The band of the C-H stretch of CH2 bonded to two C (the lower in wavenumber of 2 such; one mode per cell) at the reacting site after the step Ru(chd)(CO)3 → Ru(chd)(CO)2* + CO (chd = 1,3-cyclohexadiene) on hydroxylated (101) face of α-cristobalite SiO2 with 4.9 OH nm⁻² present as single silanols (in-plane cell area of 1.6 nm²) was studied in r2SCAN+rVV10 (remark: the product may have lower forms), where its ⟨d⟩ of the stretching bonds equals 1.098 angstrom and its longitudinal Cartesian force constant between the bonded atoms equals 28.4 eV/Å².